Relaxed structures from a DFT study of adsorbed atomic Br on the (100) surface of Cu (Fm-3m); unreconstructed, with the step along [011], on the vicinal (9 -1 1) surface with terraces 11.4 Å wide, one Br per 7.6 Å of step

They can include metastable forms, forms that only their symmetry keeps from distorting, and reference structures, such as a clean host or a free molecule. Many lattices were held, and may come from another functional.

A slab (1 Br and 81 Cu atoms), relaxed in PBEsol with the first 39 atoms held:
82
Lattice="7.5721 0 0 3.786 11.4974 0 0 0 24.2" pbc="T T F"
Cu 1.262 2.078 5.507
Cu 3.786 2.078 5.507
Cu 6.31 2.078 5.507
Cu 3.786 4.571 5.898
Cu 6.31 4.571 5.898
Cu 8.834 4.571 5.898
Cu 3.786 7.065 6.29
Cu 6.31 7.065 6.29
Cu 8.834 7.065 6.29
Cu 3.786 9.558 6.682
Cu 6.31 9.558 6.682
Cu 8.834 9.558 6.682
Cu 2.524 0.554 7.074
Cu 5.048 0.554 7.074
Cu 7.572 0.554 7.074
Cu 2.524 3.048 7.466
Cu 5.048 3.048 7.466
Cu 7.572 3.048 7.466
Cu 2.524 5.541 7.857
Cu 5.048 5.541 7.857
Cu 7.572 5.541 7.857
Cu 5.048 8.034 8.249
Cu 7.572 8.034 8.249
Cu 10.096 8.034 8.249
Cu 5.048 10.528 8.641
Cu 7.572 10.528 8.641
Cu 10.096 10.528 8.641
Cu 1.262 1.524 9.033
Cu 3.786 1.524 9.033
Cu 6.31 1.524 9.033
Cu 3.786 4.017 9.425
Cu 6.31 4.017 9.425
Cu 8.834 4.017 9.425
Cu 3.786 6.511 9.816
Cu 6.31 6.511 9.816
Cu 8.834 6.511 9.816
Cu 3.786 9.004 10.208
Cu 6.31 9.004 10.208
Cu 8.834 9.004 10.208
Cu 0 0 10.604
Cu 2.524 0 10.604
Cu 5.048 0.011 10.623
Cu 2.525 2.481 10.999
Cu 5.048 2.486 11.003
Cu 7.571 2.481 10.999
Cu 2.526 4.983 11.378
Cu 5.048 4.978 11.383
Cu 7.57 4.983 11.378
Cu 2.524 7.482 11.776
Cu 5.048 7.461 11.787
Cu 7.572 7.482 11.776
Cu 5.048 9.976 12.169
Cu 7.575 9.982 12.176
Cu 10.094 9.982 12.176
Cu 1.262 0.956 12.596
Cu 3.773 0.956 12.604
Cu 6.323 0.956 12.604
Cu 1.262 3.459 12.939
Cu 3.773 3.453 12.957
Cu 6.323 3.453 12.957
Cu 3.77 5.932 13.346
Cu 6.326 5.932 13.346
Cu 8.834 5.936 13.34
Cu 3.79 8.444 13.717
Cu 6.306 8.444 13.717
Cu 8.834 8.456 13.715
Cu 3.788 10.951 14.177
Cu 6.308 10.951 14.177
Cu 8.834 10.984 14.198
Cu 2.556 1.917 14.532
Cu 7.54 1.917 14.532
Cu 5.048 1.963 14.481
Cu 5.048 4.432 14.845
Cu 2.555 4.46 14.922
Cu 7.541 4.46 14.922
Cu 2.523 6.934 15.236
Cu 5.048 6.896 15.242
Cu 7.573 6.934 15.236
Cu 5.048 9.354 15.593
Cu 7.573 9.375 15.59
Cu 10.095 9.375 15.59
Br 1.262 2.924 16.47

A slab (1 Br and 81 Cu atoms), relaxed in PBEsol with the first 39 atoms held:
82
Lattice="7.5721 0 0 3.786 11.4974 0 0 0 24.2" pbc="T T F"
Cu 1.262 2.078 5.507
Cu 3.786 2.078 5.507
Cu 6.31 2.078 5.507
Cu 3.786 4.571 5.898
Cu 6.31 4.571 5.898
Cu 8.834 4.571 5.898
Cu 3.786 7.065 6.29
Cu 6.31 7.065 6.29
Cu 8.834 7.065 6.29
Cu 3.786 9.558 6.682
Cu 6.31 9.558 6.682
Cu 8.834 9.558 6.682
Cu 2.524 0.554 7.074
Cu 5.048 0.554 7.074
Cu 7.572 0.554 7.074
Cu 2.524 3.048 7.466
Cu 5.048 3.048 7.466
Cu 7.572 3.048 7.466
Cu 2.524 5.541 7.857
Cu 5.048 5.541 7.857
Cu 7.572 5.541 7.857
Cu 5.048 8.034 8.249
Cu 7.572 8.034 8.249
Cu 10.096 8.034 8.249
Cu 5.048 10.528 8.641
Cu 7.572 10.528 8.641
Cu 10.096 10.528 8.641
Cu 1.262 1.524 9.033
Cu 3.786 1.524 9.033
Cu 6.31 1.524 9.033
Cu 3.786 4.017 9.425
Cu 6.31 4.017 9.425
Cu 8.834 4.017 9.425
Cu 3.786 6.511 9.816
Cu 6.31 6.511 9.816
Cu 8.834 6.511 9.816
Cu 3.786 9.004 10.208
Cu 6.31 9.004 10.208
Cu 8.834 9.004 10.208
Cu 2.523 0 10.601
Cu 5.049 0 10.601
Cu 7.572 0.003 10.605
Cu 2.522 2.484 10.999
Cu 5.05 2.484 10.999
Cu 7.572 2.483 11.001
Cu 2.523 4.976 11.38
Cu 5.049 4.976 11.38
Cu 7.572 4.961 11.391
Cu 2.522 7.478 11.774
Cu 5.05 7.478 11.774
Cu 7.572 7.481 11.77
Cu 5.05 9.98 12.177
Cu 7.572 9.987 12.184
Cu 10.094 9.98 12.177
Cu 1.265 0.952 12.589
Cu 3.786 0.957 12.577
Cu 6.308 0.952 12.589
Cu 1.274 3.439 12.97
Cu 3.786 3.441 12.962
Cu 6.298 3.439 12.97
Cu 3.786 5.946 13.328
Cu 6.316 5.949 13.329
Cu 8.828 5.949 13.329
Cu 3.786 8.44 13.713
Cu 6.315 8.45 13.725
Cu 8.829 8.45 13.725
Cu 6.279 10.948 14.167
Cu 8.865 10.948 14.167
Cu 3.786 10.964 14.187
Cu 7.572 1.953 14.49
Cu 2.49 1.964 14.553
Cu 5.082 1.964 14.553
Cu 7.572 4.439 14.858
Cu 2.521 4.45 14.853
Cu 5.051 4.45 14.853
Cu 2.524 6.904 15.236
Cu 5.048 6.904 15.236
Cu 7.572 6.929 15.242
Cu 5.033 9.337 15.598
Cu 10.111 9.337 15.598
Cu 7.572 9.381 15.618
Br 3.786 0.707 16.298

A slab (1 Br and 81 Cu atoms), relaxed in PBEsol with the first 39 atoms held:
82
Lattice="7.5721 0 0 3.786 11.4974 0 0 0 24.2" pbc="T T F"
Cu 1.262 2.078 5.507
Cu 3.786 2.078 5.507
Cu 6.31 2.078 5.507
Cu 3.786 4.571 5.898
Cu 6.31 4.571 5.898
Cu 8.834 4.571 5.898
Cu 3.786 7.065 6.29
Cu 6.31 7.065 6.29
Cu 8.834 7.065 6.29
Cu 3.786 9.558 6.682
Cu 6.31 9.558 6.682
Cu 8.834 9.558 6.682
Cu 2.524 0.554 7.074
Cu 5.048 0.554 7.074
Cu 7.572 0.554 7.074
Cu 2.524 3.048 7.466
Cu 5.048 3.048 7.466
Cu 7.572 3.048 7.466
Cu 2.524 5.541 7.857
Cu 5.048 5.541 7.857
Cu 7.572 5.541 7.857
Cu 5.048 8.034 8.249
Cu 7.572 8.034 8.249
Cu 10.096 8.034 8.249
Cu 5.048 10.528 8.641
Cu 7.572 10.528 8.641
Cu 10.096 10.528 8.641
Cu 1.262 1.524 9.033
Cu 3.786 1.524 9.033
Cu 6.31 1.524 9.033
Cu 3.786 4.017 9.425
Cu 6.31 4.017 9.425
Cu 8.834 4.017 9.425
Cu 3.786 6.511 9.816
Cu 6.31 6.511 9.816
Cu 8.834 6.511 9.816
Cu 3.786 9.004 10.208
Cu 6.31 9.004 10.208
Cu 8.834 9.004 10.208
Cu 0 0.002 10.607
Cu 2.525 0.001 10.605
Cu 5.047 0.001 10.605
Cu 2.525 2.48 10.999
Cu 5.047 2.48 10.999
Cu 7.572 2.487 10.995
Cu 2.524 4.977 11.382
Cu 5.048 4.977 11.382
Cu 7.572 4.99 11.397
Cu 2.524 7.478 11.77
Cu 5.048 7.478 11.77
Cu 7.572 7.483 11.782
Cu 5.048 9.982 12.175
Cu 7.572 9.975 12.175
Cu 10.096 9.982 12.175
Cu 1.26 0.95 12.586
Cu 3.786 0.928 12.595
Cu 6.312 0.95 12.586
Cu 3.786 3.442 12.945
Cu 1.258 3.45 12.952
Cu 6.314 3.45 12.952
Cu 3.786 5.956 13.345
Cu 6.294 5.958 13.349
Cu 8.851 5.958 13.349
Cu 3.786 8.448 13.709
Cu 6.29 8.45 13.72
Cu 8.854 8.45 13.72
Cu 3.786 10.962 14.188
Cu 6.291 10.962 14.196
Cu 8.853 10.962 14.196
Cu 2.525 1.944 14.487
Cu 5.047 1.944 14.487
Cu 7.572 1.958 14.491
Cu 2.526 4.41 14.841
Cu 5.046 4.41 14.841
Cu 7.572 4.449 14.856
Cu 7.572 6.931 15.227
Cu 2.499 6.862 15.295
Cu 5.073 6.862 15.295
Cu 5.081 9.38 15.636
Cu 7.572 9.38 15.563
Cu 10.063 9.38 15.636
Br 3.786 7.98 17.254

A slab (1 Br and 81 Cu atoms), relaxed in PBEsol with the first 39 atoms held:
82
Lattice="7.5721 0 0 3.786 11.4974 0 0 0 24.2" pbc="T T F"
Cu 1.262 2.078 5.507
Cu 3.786 2.078 5.507
Cu 6.31 2.078 5.507
Cu 3.786 4.571 5.898
Cu 6.31 4.571 5.898
Cu 8.834 4.571 5.898
Cu 3.786 7.065 6.29
Cu 6.31 7.065 6.29
Cu 8.834 7.065 6.29
Cu 3.786 9.558 6.682
Cu 6.31 9.558 6.682
Cu 8.834 9.558 6.682
Cu 2.524 0.554 7.074
Cu 5.048 0.554 7.074
Cu 7.572 0.554 7.074
Cu 2.524 3.048 7.466
Cu 5.048 3.048 7.466
Cu 7.572 3.048 7.466
Cu 2.524 5.541 7.857
Cu 5.048 5.541 7.857
Cu 7.572 5.541 7.857
Cu 5.048 8.034 8.249
Cu 7.572 8.034 8.249
Cu 10.096 8.034 8.249
Cu 5.048 10.528 8.641
Cu 7.572 10.528 8.641
Cu 10.096 10.528 8.641
Cu 1.262 1.524 9.033
Cu 3.786 1.524 9.033
Cu 6.31 1.524 9.033
Cu 3.786 4.017 9.425
Cu 6.31 4.017 9.425
Cu 8.834 4.017 9.425
Cu 3.786 6.511 9.816
Cu 6.31 6.511 9.816
Cu 8.834 6.511 9.816
Cu 3.786 9.004 10.208
Cu 6.31 9.004 10.208
Cu 8.834 9.004 10.208
Cu 2.524 0 10.61
Cu 5.048 0 10.61
Cu 7.572 0.004 10.609
Cu 2.524 2.484 11.003
Cu 5.048 2.484 11.003
Cu 7.572 2.492 11.013
Cu 2.525 4.978 11.382
Cu 5.047 4.978 11.382
Cu 7.572 4.976 11.382
Cu 2.524 7.479 11.775
Cu 5.048 7.479 11.775
Cu 7.572 7.466 11.782
Cu 5.047 9.98 12.181
Cu 7.572 9.974 12.177
Cu 10.097 9.98 12.181
Cu 1.26 0.951 12.593
Cu 3.786 0.953 12.595
Cu 6.312 0.951 12.593
Cu 1.278 3.459 12.973
Cu 3.786 3.461 12.976
Cu 6.294 3.459 12.973
Cu 3.786 5.932 13.343
Cu 6.293 5.933 13.342
Cu 8.851 5.933 13.342
Cu 3.786 8.444 13.721
Cu 6.312 8.446 13.719
Cu 8.832 8.446 13.719
Cu 3.786 10.979 14.194
Cu 6.313 10.965 14.19
Cu 8.831 10.965 14.19
Cu 2.515 1.928 14.495
Cu 5.057 1.928 14.495
Cu 7.572 1.962 14.495
Cu 7.572 4.438 14.848
Cu 2.467 4.427 14.953
Cu 5.105 4.427 14.953
Cu 2.516 6.938 15.24
Cu 5.056 6.938 15.24
Cu 7.572 6.904 15.232
Cu 5.046 9.378 15.59
Cu 7.572 9.36 15.595
Cu 10.098 9.378 15.59
Br 3.786 4.112 16.919

A slab (1 Br and 81 Cu atoms), relaxed in PBEsol with the first 39 atoms held:
82
Lattice="7.5721 0 0 3.786 11.4974 0 0 0 24.2" pbc="T T F"
Cu 1.262 2.078 5.507
Cu 3.786 2.078 5.507
Cu 6.31 2.078 5.507
Cu 3.786 4.571 5.898
Cu 6.31 4.571 5.898
Cu 8.834 4.571 5.898
Cu 3.786 7.065 6.29
Cu 6.31 7.065 6.29
Cu 8.834 7.065 6.29
Cu 3.786 9.558 6.682
Cu 6.31 9.558 6.682
Cu 8.834 9.558 6.682
Cu 2.524 0.554 7.074
Cu 5.048 0.554 7.074
Cu 7.572 0.554 7.074
Cu 2.524 3.048 7.466
Cu 5.048 3.048 7.466
Cu 7.572 3.048 7.466
Cu 2.524 5.541 7.857
Cu 5.048 5.541 7.857
Cu 7.572 5.541 7.857
Cu 5.048 8.034 8.249
Cu 7.572 8.034 8.249
Cu 10.096 8.034 8.249
Cu 5.048 10.528 8.641
Cu 7.572 10.528 8.641
Cu 10.096 10.528 8.641
Cu 1.262 1.524 9.033
Cu 3.786 1.524 9.033
Cu 6.31 1.524 9.033
Cu 3.786 4.017 9.425
Cu 6.31 4.017 9.425
Cu 8.834 4.017 9.425
Cu 3.786 6.511 9.816
Cu 6.31 6.511 9.816
Cu 8.834 6.511 9.816
Cu 3.786 9.004 10.208
Cu 6.31 9.004 10.208
Cu 8.834 9.004 10.208
Cu 0 0 10.604
Cu 2.523 -0.001 10.607
Cu 5.049 -0.001 10.607
Cu 2.523 2.482 11
Cu 5.049 2.482 11
Cu 7.572 2.483 10.999
Cu 2.523 4.98 11.381
Cu 5.049 4.98 11.381
Cu 7.572 4.982 11.379
Cu 2.524 7.483 11.775
Cu 5.048 7.483 11.775
Cu 7.572 7.494 11.793
Cu 5.046 9.976 12.184
Cu 7.572 9.973 12.175
Cu 10.098 9.976 12.184
Cu 1.261 0.949 12.59
Cu 3.786 0.944 12.586
Cu 6.311 0.949 12.59
Cu 3.786 3.45 12.95
Cu 1.262 3.454 12.953
Cu 6.31 3.454 12.953
Cu 3.786 5.947 13.329
Cu 6.315 5.952 13.329
Cu 8.829 5.952 13.329
Cu 3.786 8.457 13.744
Cu 6.284 8.465 13.746
Cu 8.861 8.465 13.746
Cu 3.786 10.961 14.172
Cu 6.309 10.969 14.177
Cu 8.836 10.969 14.177
Cu 2.526 1.952 14.485
Cu 5.046 1.952 14.485
Cu 7.572 1.96 14.486
Cu 2.525 4.429 14.85
Cu 5.047 4.429 14.85
Cu 7.572 4.446 14.853
Cu 2.521 6.893 15.226
Cu 5.051 6.893 15.226
Cu 7.572 6.93 15.235
Cu 7.572 9.383 15.583
Cu 5.097 9.367 15.688
Cu 10.047 9.367 15.688
Br 3.786 10.112 17.49

A slab (1 Br and 81 Cu atoms), relaxed in PBEsol with the first 39 atoms held:
82
Lattice="7.5721 0 0 3.786 11.4974 0 0 0 24.2" pbc="T T F"
Cu 1.262 2.078 5.507
Cu 3.786 2.078 5.507
Cu 6.31 2.078 5.507
Cu 3.786 4.571 5.898
Cu 6.31 4.571 5.898
Cu 8.834 4.571 5.898
Cu 3.786 7.065 6.29
Cu 6.31 7.065 6.29
Cu 8.834 7.065 6.29
Cu 3.786 9.558 6.682
Cu 6.31 9.558 6.682
Cu 8.834 9.558 6.682
Cu 2.524 0.554 7.074
Cu 5.048 0.554 7.074
Cu 7.572 0.554 7.074
Cu 2.524 3.048 7.466
Cu 5.048 3.048 7.466
Cu 7.572 3.048 7.466
Cu 2.524 5.541 7.857
Cu 5.048 5.541 7.857
Cu 7.572 5.541 7.857
Cu 5.048 8.034 8.249
Cu 7.572 8.034 8.249
Cu 10.096 8.034 8.249
Cu 5.048 10.528 8.641
Cu 7.572 10.528 8.641
Cu 10.096 10.528 8.641
Cu 1.262 1.524 9.033
Cu 3.786 1.524 9.033
Cu 6.31 1.524 9.033
Cu 3.786 4.017 9.425
Cu 6.31 4.017 9.425
Cu 8.834 4.017 9.425
Cu 3.786 6.511 9.816
Cu 6.31 6.511 9.816
Cu 8.834 6.511 9.816
Cu 3.786 9.004 10.208
Cu 6.31 9.004 10.208
Cu 8.834 9.004 10.208
Cu 0.002 0.002 10.609
Cu 2.524 0 10.613
Cu 5.046 0.002 10.609
Cu 2.524 2.483 10.997
Cu 5.049 2.486 11.008
Cu 7.571 2.486 11.008
Cu 2.524 4.979 11.379
Cu 5.052 4.978 11.382
Cu 7.568 4.978 11.382
Cu 2.524 7.482 11.772
Cu 5.049 7.475 11.78
Cu 7.571 7.475 11.78
Cu 5.045 9.978 12.18
Cu 7.575 9.978 12.18
Cu 10.096 9.977 12.182
Cu 6.31 0.944 12.587
Cu 1.265 0.957 12.601
Cu 3.783 0.957 12.601
Cu 1.265 3.459 12.963
Cu 3.783 3.459 12.963
Cu 6.31 3.455 12.981
Cu 3.782 5.94 13.335
Cu 8.838 5.94 13.335
Cu 6.31 5.937 13.352
Cu 3.784 8.439 13.727
Cu 8.836 8.439 13.727
Cu 6.31 8.454 13.719
Cu 3.787 10.97 14.19
Cu 6.31 10.97 14.193
Cu 8.833 10.97 14.19
Cu 2.524 1.943 14.517
Cu 5.057 1.947 14.493
Cu 7.563 1.947 14.493
Cu 2.524 4.441 14.899
Cu 5.058 4.432 14.897
Cu 7.563 4.432 14.897
Cu 5.055 6.921 15.239
Cu 7.565 6.921 15.239
Cu 2.524 6.924 15.262
Cu 5.047 9.371 15.595
Cu 7.573 9.371 15.595
Cu 10.096 9.376 15.594
Br 2.524 4.053 17.143

A slab (1 Br and 81 Cu atoms), relaxed in PBEsol with the first 39 atoms held:
82
Lattice="7.5721 0 0 3.786 11.4974 0 0 0 24.2" pbc="T T F"
Cu 1.262 2.078 5.507
Cu 3.786 2.078 5.507
Cu 6.31 2.078 5.507
Cu 3.786 4.571 5.898
Cu 6.31 4.571 5.898
Cu 8.834 4.571 5.898
Cu 3.786 7.065 6.29
Cu 6.31 7.065 6.29
Cu 8.834 7.065 6.29
Cu 3.786 9.558 6.682
Cu 6.31 9.558 6.682
Cu 8.834 9.558 6.682
Cu 2.524 0.554 7.074
Cu 5.048 0.554 7.074
Cu 7.572 0.554 7.074
Cu 2.524 3.048 7.466
Cu 5.048 3.048 7.466
Cu 7.572 3.048 7.466
Cu 2.524 5.541 7.857
Cu 5.048 5.541 7.857
Cu 7.572 5.541 7.857
Cu 5.048 8.034 8.249
Cu 7.572 8.034 8.249
Cu 10.096 8.034 8.249
Cu 5.048 10.528 8.641
Cu 7.572 10.528 8.641
Cu 10.096 10.528 8.641
Cu 1.262 1.524 9.033
Cu 3.786 1.524 9.033
Cu 6.31 1.524 9.033
Cu 3.786 4.017 9.425
Cu 6.31 4.017 9.425
Cu 8.834 4.017 9.425
Cu 3.786 6.511 9.816
Cu 6.31 6.511 9.816
Cu 8.834 6.511 9.816
Cu 3.786 9.004 10.208
Cu 6.31 9.004 10.208
Cu 8.834 9.004 10.208
Cu 0 0 10.608
Cu 2.524 0.002 10.609
Cu 5.048 0 10.608
Cu 2.524 2.482 11.004
Cu 5.049 2.483 11.002
Cu 7.571 2.483 11.002
Cu 2.524 4.977 11.383
Cu 5.049 4.981 11.383
Cu 7.571 4.981 11.383
Cu 2.524 7.476 11.768
Cu 5.052 7.489 11.788
Cu 7.568 7.489 11.788
Cu 5.051 9.975 12.181
Cu 7.569 9.975 12.181
Cu 10.096 9.977 12.185
Cu 1.264 0.945 12.593
Cu 3.784 0.945 12.593
Cu 6.31 0.951 12.592
Cu 1.262 3.451 12.958
Cu 3.786 3.451 12.958
Cu 6.31 3.455 12.961
Cu 3.79 5.945 13.33
Cu 8.83 5.945 13.33
Cu 6.31 5.956 13.336
Cu 3.778 8.453 13.73
Cu 8.842 8.453 13.73
Cu 6.31 8.472 13.768
Cu 3.79 10.965 14.17
Cu 6.31 10.969 14.203
Cu 8.83 10.965 14.17
Cu 2.524 1.951 14.496
Cu 5.046 1.956 14.492
Cu 7.574 1.956 14.492
Cu 2.524 4.425 14.857
Cu 5.048 4.441 14.859
Cu 7.572 4.441 14.859
Cu 2.524 6.885 15.221
Cu 5.046 6.92 15.239
Cu 7.574 6.92 15.239
Cu 10.096 9.34 15.639
Cu 5.045 9.387 15.644
Cu 7.575 9.387 15.644
Br 10.096 10.246 17.692

A slab (1 Br and 81 Cu atoms), relaxed in PBEsol with the first 39 atoms held:
82
Lattice="7.5721 0 0 3.786 11.4974 0 0 0 24.2" pbc="T T F"
Cu 1.262 2.078 5.507
Cu 3.786 2.078 5.507
Cu 6.31 2.078 5.507
Cu 3.786 4.571 5.898
Cu 6.31 4.571 5.898
Cu 8.834 4.571 5.898
Cu 3.786 7.065 6.29
Cu 6.31 7.065 6.29
Cu 8.834 7.065 6.29
Cu 3.786 9.558 6.682
Cu 6.31 9.558 6.682
Cu 8.834 9.558 6.682
Cu 2.524 0.554 7.074
Cu 5.048 0.554 7.074
Cu 7.572 0.554 7.074
Cu 2.524 3.048 7.466
Cu 5.048 3.048 7.466
Cu 7.572 3.048 7.466
Cu 2.524 5.541 7.857
Cu 5.048 5.541 7.857
Cu 7.572 5.541 7.857
Cu 5.048 8.034 8.249
Cu 7.572 8.034 8.249
Cu 10.096 8.034 8.249
Cu 5.048 10.528 8.641
Cu 7.572 10.528 8.641
Cu 10.096 10.528 8.641
Cu 1.262 1.524 9.033
Cu 3.786 1.524 9.033
Cu 6.31 1.524 9.033
Cu 3.786 4.017 9.425
Cu 6.31 4.017 9.425
Cu 8.834 4.017 9.425
Cu 3.786 6.511 9.816
Cu 6.31 6.511 9.816
Cu 8.834 6.511 9.816
Cu 3.786 9.004 10.208
Cu 6.31 9.004 10.208
Cu 8.834 9.004 10.208
Cu -0.001 -0.001 10.608
Cu 2.525 -0.001 10.608
Cu 5.048 0 10.605
Cu 2.524 2.482 10.999
Cu 5.048 2.483 10.998
Cu 7.572 2.482 10.999
Cu 2.525 4.982 11.381
Cu 5.048 4.982 11.378
Cu 7.571 4.982 11.381
Cu 2.524 7.484 11.774
Cu 5.048 7.494 11.793
Cu 7.572 7.484 11.774
Cu 5.048 9.974 12.175
Cu 7.574 9.979 12.185
Cu 10.094 9.979 12.185
Cu 1.262 0.946 12.588
Cu 3.786 0.95 12.591
Cu 6.31 0.95 12.591
Cu 1.262 3.452 12.949
Cu 3.786 3.456 12.951
Cu 6.31 3.456 12.951
Cu 8.834 5.949 13.329
Cu 3.791 5.954 13.329
Cu 6.305 5.954 13.329
Cu 3.759 8.466 13.745
Cu 6.337 8.466 13.745
Cu 8.834 8.458 13.743
Cu 3.786 10.972 14.18
Cu 6.31 10.972 14.18
Cu 8.834 10.963 14.175
Cu 2.523 1.957 14.485
Cu 5.048 1.963 14.485
Cu 7.573 1.957 14.485
Cu 2.523 4.431 14.849
Cu 7.573 4.431 14.849
Cu 5.048 4.446 14.853
Cu 2.527 6.896 15.226
Cu 5.048 6.929 15.235
Cu 7.569 6.896 15.226
Cu 5.048 9.38 15.583
Cu 7.524 9.371 15.687
Cu 10.144 9.371 15.687
Br 8.834 10.138 17.481
